Crystal, Symmetry, Method, Formation energy from the elements [eV atom⁻¹]
ordered W0.5Mo0.5Se0.75Te1.25, Pm, PBE+D3(BJ), -0.3